C4H14Cl2NO8Sm [P21, #4] / r²SCAN (remark: signs depend on the cell's orientation) / d16 coefficient for second-harmonic generation -0.35 pm/V / d22 coefficient for second-harmonic generation 0.33 pm/V / d23 coefficient for second-harmonic generation 0.29 pm/V / d14 coefficient for second-harmonic generation -0.20 pm/V
SSe2 [P1, #1] / r²SCAN (remark: signs depend on the cell's orientation) / d22 coefficient for second-harmonic generation 20.6 pm/V / d11 coefficient for second-harmonic generation 6.51 pm/V / d33 coefficient for second-harmonic generation 3.47 pm/V / d16 coefficient for second-harmonic generation 3.00 pm/V / d32 coefficient for second-harmonic generation 2.53 pm/V / d14 coefficient for second-harmonic generation -1.87 pm/V
In2Se2Te2Zn [P1, #1] / r²SCAN (remark: signs depend on the cell's orientation) / d14 coefficient for second-harmonic generation 66.0 pm/V / d12 coefficient for second-harmonic generation -11.2 pm/V / d23 coefficient for second-harmonic generation 11.1 pm/V / d16 coefficient for second-harmonic generation -7.04 pm/V / d33 coefficient for second-harmonic generation -5.62 pm/V / d11 coefficient for second-harmonic generation 5.49 pm/V
Bi6O16P2Ti [C2, #5] / r²SCAN (remark: signs depend on the cell's orientation) / d16 coefficient for second-harmonic generation 1.95 pm/V / d22 coefficient for second-harmonic generation 1.56 pm/V / d23 coefficient for second-harmonic generation 0.46 pm/V / d14 coefficient for second-harmonic generation -0.30 pm/V